[PBEsol ΔSCF on r²SCAN+rVV10 geometries] pristine p(2×2)-reconstructed Ge(100) with buckled dimers, Ga atom (bonded to 3 C, and to Ge of the surface) of intact adsorbed GaEt3, coverage 0.78 per nm² (remark: not checked against measurements; at best metastable, as a reacted form is lower): Ga 2p3/2 core-level binding-energy shift relative to Ga bonded to 3 C in gaseous GaEt3 = -2.27 eV
[HSE06 hybrid DFT] an O vacancy with added F near the interface of Al2O3 on As-terminated In0.5Ga0.5As(001), 1.8 Å into the amorphous Al2O3 from interface 1, the upper As-terminated (001) face of In0.5Ga0.5As against Al2O3 (remark: one site in one model; the glass itself may hold the carrier; this method missed its lab check): (+1/-1) charge transition level above the VBM of In0.5Ga0.5As = 0.49 eV
[one-shot HSE06 on r²SCAN+rVV10 orbitals and geometries] Pca2_1 HfO2 (101) slab in vacuum (8 cation layers), polar axis c, 1×2 cell, with 3 × (OH⁻ added on the positive face and H⁺ added on the negative face) per 73 Å² cell (remark: not checked against measurements; includes the effect of the field from its faces' net charge; the bare film is only metastable): H2O uptake energy of the bare film, normalised to the number of charge pairs placed on its faces (negative if favourable) = -2.339 eV
[binary-encounter-Bethe (BEB) theory on G0W0 levels//ωB97X-D3(BJ)] gaseous BBr3(thf), name: tribromo(tetrahydrofuran)boron (remark: not checked against measurements): electron collisional ionisation rate coefficient in a Maxwellian plasma with kT_e = 2 eV = 9.7e-16 m³/s, electron collisional ionisation rate coefficient in a Maxwellian plasma with kT_e = 3 eV = 7.3e-15 m³/s, electron collisional ionisation rate coefficient in a Maxwellian plasma with kT_e = 5 eV = 4.4e-14 m³/s, electron collisional ionisation rate coefficient in a Maxwellian plasma with kT_e = 10 eV = 2.1e-13 m³/s
[HSE06 hybrid DFT] MgO, substitutional gallium on the magnesium site neighboring substitutional lithium on the magnesium site (Ga_Mg–Li_Mg), in its lowest form at each charge (remark: the supercell may bias an open shell's anisotropy; not checked against measurements): P_min (q = +1, E_F at VBM), lowest principal value of the elastic dipole tensor P_ij (P > 0 for expansion) = -1.2 eV, second-largest principal value of the elastic dipole tensor P_ij at q = +1 with the Fermi level at the valence band edge (positive sign for expansion) = -1.2 eV, largest eigenvalue of the defect force-dipole tensor at charge +1, with the Fermi level at the valence band edge (positive when the defect expands the lattice) = 0.6 eV
[harmonic transition-state theory on r²SCAN+rVV10//rev-vdW-DF2] dissociation of adsorbed BH3 into adsorbed BH2 and H on N(CH3)2-precovered Mo(321) (3.6 N(CH3)2 per nm²), 1.11 nm² cell (remark: the same calculation in rev-vdW-DF2 missed its lab check on clean surfaces' barriers; any barrier to entering the layer is left out): log10(s_r) at 300 °C, with s_r the reactive sticking coefficient without blocking by the layer = 0.0
[RPBE//r²SCAN+rVV10] otherwise clean Si0.5Ge0.5(001)-(2×1) coherently strained to Si (−2.0% strain), reaction SnH2* → SnH* + H* (decomposition of an adsorbed fragment; the group's H moves to a surface Ge atom that is bonded to its site) bridging neighbouring atoms of two dimers in one row (Si and Si), 2.36 nm² cell (remark: r2SCAN+rVV10 missed its lab check on barriers; a state with two lone dangling bonds may have a lower, spin-polarized form; one random arrangement of the alloy): barrier height = 0.57 eV, activation energy for the back reaction = 0.68 eV
[PBEsol on HSE06 geometries] beta-Ga2O3 (space group C2/m), substitutional iron on the gallium site neighboring substitutional sulfur on the oxygen site (Fe_Ga–S_O), charge +2, spin 5/2, on the O site with 3 Ga at a mean 1.91 Å and the Ga site with 6 O at a mean 2.00 Å, about C1 symmetry, nucleus: Ga with 4 O at 1.84 to 1.86 Å, 3.37 Å from the atom with the most spin (remark: the sign means little, as η is near 1): ⁶⁹Ga quadrupolar coupling constant C_Q = -13.7 MHz
[HSE06 hybrid DFT] ZrSiO4 (space group I41/amd), P on Si's site next to a vacancy of O, charge 0, spin 1/2, about Cs symmetry, nucleus: Si with 4 O at 1.62 to 1.63 Å, 7.3 Å from the atom with the most spin (remark: the isotropic part lacks core polarization): ²⁹Si principal hyperfine coupling constant (smallest in magnitude) = -6.61 MHz, intermediate-magnitude principal value of the ²⁹Si hyperfine tensor = -6.63 MHz, largest-magnitude principal value of the ²⁹Si hyperfine tensor = -7.97 MHz
[rev-vdW-DF2] the reaction AlH3* + NiCl2* → AlH3Cl* + NiCl* on Al-terminated Ni2Al3(10-11): r(Ni···Cl) of the scissile bond in the transition structure = 2.95 Å, Al-Cl separation at the saddle point for the nascent bond = 3.76 Å, magnitude of the imaginary vibrational wavenumber at the saddle point, slab kept rigid = 64 1/cm, net Bader charge of the adsorbate at the transition state = -3.89 e, zero-point energy correction to the forward activation energy = 0.00 eV
[binary-encounter-Bethe (BEB) theory on Hartree-Fock orbitals with an ωB97M-V threshold] gaseous BaI2, name: barium diiodide (remark: this method missed its lab check; too low, as an outer core shell is left out): peak value of the total electron ionisation cross-section Q_ion = 17.4 Å²
[r²SCAN+rVV10] H-saturated Si(001)-(2×1) surface, neutral Al atom on Si's site, 2.36 nm² cell (remark: its k-points omit Γ, so the gap may be too wide): highest occupied state of the slab with Al in the topmost atomic layer, with respect to vacuum = -5.23 eV, E_LUMO of the slab with Al in the outermost atomic layer, referenced to the vacuum level = -5.11 eV
[LC-ωPBE-D3(BJ)/SMD//B3LYP-D4] the aqueous cleavage of the Si-N bond of Si(NH2)(OH)2-N(SiH3)2 (a cluster model of silicon nitride) by H2F3⁻, 3 further explicit waters, etchant at 1 mol/L, an alternative to the lowest path found, associative path (remark: this method missed its lab check; ωB97M-V's Si-N barriers are far below those from measured etch rates): ΔG‡(25 °C, largest rise from reactants or any earlier minimum) = 31.6 kJ mol⁻¹
[r²SCAN on HSE06 geometries] m-O2Zr, substitutional fluorine on the oxygen site neighboring substitutional strontium on the zirconium site (F_O–Sr_Zr), charge 0, spin 1/2, on the O site with 3 Zr at a mean 2.09 Å, about C1 symmetry, nucleus: Zr with 7 O at 2.04 to 2.31 Å, 3.94 Å from the atom with the most spin (remark: this charge is never the stable one; the isotropic part lacks core polarization; in a test radical the isotropic part was over 25% off the all-electron value): axial hyperfine parameter b of ⁹¹Zr (defined by A∥ = a + 2b) = -4.16 MHz
[RPBE on rescaled rev-vdW-DF2 geometries] diffusion of subsurface F toward the Ru(10-10) surface, 1.4 F atoms/nm², from its most stable site 2.15 to 4.3 Å deep to that up to 2.15 Å deep (remark: not checked against measurements): overall electronic energy barrier (w/o ZPVE) = 0.82 eV
[DD-r²SCAN] OZn, substitutional silver on the zinc site neighboring a missing oxygen atom (Ag_Zn–v_O), net spin 1 μB at charge +2 and 0 μB at charge +1 (remark: the carrier changes its orbital on the way; from an extrapolated curve; such barriers missed their lab check, and real ones can be far lower): classical hole-capture energy barrier from the crossing of the configuration-coordinate curves, initial charge +1 = 0.02 eV
[DFT (PBEsol)] α-cristobalite SiO2(101) slab bearing 4.9 single silanols (≡Si-OH) per square nanometer of surface, band of the rock of CH3 bonded to Si (mixed with the bend of OH bonded to Si; the highest in wavenumber of 3 such; 4 modes per cell) at the reacting site after the step O-H* + SiMe3(NMe2) → O-SiMe3* + HNMe2, 1.6 nm² cell (remark: not checked against measurements; the product may have lower forms): I_IR per cell (E ⊥ surface) = 60 km/mol
[DD-PBE0 on HSE06 geometries] Si, titanium interstitial defect (Ti_i), charge 0, spin 1, about C3v symmetry, nucleus: Ti with 10 Si at 2.43 to 2.78 Å, part of the defect and with the most spin (remark: transition-metal guests' couplings missed their lab check; the ground state is unsure; much of the isotropic part may be the PAW potential's error; the orbital term is left out, and may be large): A_iso(⁴⁷Ti) = 11.3 MHz
[r2SCAN meta-GGA] orthorhombic Pmc2₁ MgZnO2 with Zr at 2.6×10²¹ cm⁻³ on 12.5% of Zn sites, ordered alloy, periodic array of neutral dopants, at the undoped r2SCAN lattice, no spin-orbit coupling (remark: not checked against measurements; the host is distorted throughout the cell; the valence band edge is ill-defined): energy shift upon doping of the lowest component of the split valence band maximum = -0.491 eV, SW of the lowest VBM sublevel = 13 %, doping shift ΔE_v of the second-lowest-energy component of the split VB edge = -0.067 eV, spectral weight in the next-to-lowest level arising from valence band edge splitting = 44 %
[PBEsol ΔSCF on r²SCAN geometries] sapphire (Al2O3), substitutional gallium on the aluminum site neighboring substitutional lanthanum on the aluminum site (Ga_Al–La_Al), charge -2, atom: Ga with 6 O at 2.06 to 2.51 Å, part of the defect (remark: such values missed their lab check, which had only other elements): Ga 2p core-level shift with respect to Ga_Al in the 0 charge state = -2.78 eV
[rev-vdW-DF2] surface reaction CH3CH2CH2C_ads → CH3CH2CHC_ads + H_ads on single-crystal Ir(100): r(C···H) of the scissile bond in the transition structure = 1.51 Å, magnitude of the imaginary vibrational wavenumber at the saddle point, slab kept rigid = 705 1/cm, net Bader charge of the adsorbate at the transition state = -0.27 e, zero-point energy correction to the forward activation energy = -0.13 eV
[HSE06 hybrid DFT] tetragonal PbTiO3 (space group P4mm), C on O's site, on the 2c site with 2 Ti neighbours at a mean 1.97 Å, with the pure elements as reservoirs (remark: an unsure finite-size correction; not checked against measurements): formation energy (charge +6, Fermi level at VBM) = -2.93 eV
[r2SCAN meta-GGA] normal spinel Al2MgO4, tantalum interstitial defect (Ta_i): Bader charge of the Ta atom in charge state +5 = 3.00 e, Bader charge of the Ta atom in charge state +4 = 2.53 e, Bader charge of the Ta atom in charge state +3 = 2.01 e, Bader charge of the Ta atom in charge state +2 = 1.45 e, Bader charge of the Ta atom in charge state +1 = 0.70 e, Bader charge of the Ta atom in charge state 0 = 0.11 e
[r²SCAN on HSE06 geometries] HfO4Zr (space group Pc), substitutional fluorine on the oxygen site neighboring substitutional titanium on the hafnium site (F_O–Ti_Hf), polar orthorhombic phase, Hf and Zr in alternate (001) planes, charge -1, spin 1, on the O site with 2 Hf and 1 Zr at a mean 2.11 Å, about C1 symmetry, nucleus: Hf with 7 O at 2.06 to 2.29 Å, 3.5 Å from the atom with the most spin: Voronoi atomic spin population ρ = 0.005 electrons
[optB86b-vdW on r²SCAN geometries] CoSi2 (space group Fm-3m), niobium interstitial defect (Nb_i) (remark: not checked against measurements): solution energy of Nb relative to bulk Nb = 0.26 eV
[DFT (PBEsol)] amorphous InGaZnO4 with 6.9 OH per nm², band of the Zn-C stretch of CH2 bonded to C and Zn (mixed with the Ga-O stretch of O bonded to Ga, In and Zn; one mode per cell) at the reacting site after the step O-H* + ZnEt2 → O-ZnEt* + C2H6, 1.2 nm² cell (remark: not checked against measurements; one small patch, and a learned potential made the glass; the product may have lower forms): I_IR per cell (E ⊥ surface) = 4.2 km/mol
[r2SCAN meta-GGA] amorphous In-Ga-Zn oxide (In:Ga:Zn = 2:1:1), In atom (bonded to 6 O at 2.11 to 2.43 Å), defect-free, quenched sample 8 (remark: such values missed their lab check, which had only other elements; a learned potential made the glass): ¹¹⁵In NMR quadrupolar coupling parameter C_Q = -265 MHz, quadrupole asymmetry parameter η = 0.38
[ωB97X-D3(BJ)] homogeneous gas reaction in which Ru(CO)3 oxidatively adds HF to afford RuHF(CO)3: Hirshfeld charge on Ru in the product = 0.32 e
[RPBE//rev-vdW-DF2] cyclo[CH(O)CHCHCHCH]_ad → CHCHCHCHCHO_ad on the (111) surface of Pt (remark: not checked against measurements): ΔE of reaction with adsorbates at infinite separation = -0.35 eV
[HSE06 on r²SCAN geometries] 4H-SiC (P63mc) doped with 7.6×10²⁰ cm⁻³ Pb (1.56% of the Si sublattice), periodic array of neutral dopants, site beside 4 C (hexagonal), at the undoped r2SCAN lattice, site symmetry 3m, no spin-orbit coupling (remark: not checked against measurements; another form is close in energy, and other methods may prefer it): doped-to-undoped conduction band velocity ratio at the filling level for one electron per dopant, corrected for supercell band folding = 1.01, Bloch character of the unfolded conduction band at the filling level for one electron per dopant atom = 96 %, contribution of lead orbitals to the conduction band at the hypothetical Fermi surface for one electron per dopant = 1.0 %, pre-doping CB weight on the replaced atom at E_F for 1 e⁻ per dopant = 1.1 %
[transition-state theory on RPBE with r²SCAN+rVV10's prefactor] single bismuth adatom at a close-packed step of Ag(100) (remark: the same calculation in r2SCAN+rVV10 missed its lab check on barriers; the prefactor is assumed, and may be tenfold off): exchange rate per path for step descent at 25 °C = 82000 s⁻¹, exchange rate per path for step descent at 100 °C = 2.4e+06 s⁻¹, exchange rate per path for step descent at 250 °C = 1.1e+08 s⁻¹, exchange rate per path for step descent at 400 °C = 9.4e+08 s⁻¹
[transition-state theory on r²SCAN-D4//PBE0-D3(BJ)] gas-phase reaction Ru(Me-amd)2 + H2O → Ru(OH)(Me-amd) + HMe-amd, Me-amd: N,N'-dimethylacetamidinato (remark: not checked against measurements; the saddle lies below the separated products; the barrier from the reactants' complex may be much higher): log10 of the pseudo-first-order rate constant in s⁻¹ at 100 Pa of co-reactant and 300 °C = -1.2, log10 of the pseudo-first-order rate constant in s⁻¹ at 100 Pa of co-reactant and 400 °C = 0.4